{"formula": "CdMnTe2", "sg": "I-42d", "xc": "r²SCAN+rVV10", "magnetic moment [μB/atom]": 0.0}